Simulation summary

[DEVSIM and ngspice, from AMSET on HSE06's bands] triclinic PbSe₄ (space group P1), level: amset-hse06, length: 12, thickness: 3, oxide: 0.7, gates: 2, supply: 0.6, off: -8: ring oscillator stage delay = 5.5 ps, single-stage energy per cycle E_cycle in the ring oscillator = 2.52 fJ